Simulation summary

1. SiTe₂ (I4/mcm): r2SCAN+D3(BJ) (remark: doubtful: the gap is so narrow that the bands may be inverted) conduction-band effective mass 0.37 m_e